DFT results

Compound & Space group & Functional & Density of states at the Fermi level [per eV per atom] \\
\hline
pyrite-type platinum dibismuthide & No. 205 & r²SCAN+rVV10 & 0.27 \\